Simulation summary

Compound  Case  Theory  Remark  ⁶⁷Zn isotropic hyperfine interaction A$_{iso}$ [MHz]  ⁶⁷Zn anisotropic hyperfine constant b (A∥ = a + 2b) [MHz]
wurtzite ZnO  zinc-site copper (CuZn), charge 0, spin 1/2, about Cs symmetry, nucleus: Zn with 4 O at 1.97 to 1.98 Å, 3.22 Å from the atom with the most spin, mean of 2 alike  PBEsol on HSE06 geometries  not a gapped ground state in this method; its structure isn't quite that of the measured centre; the isotropic part lacks core polarization  -0.23  0.90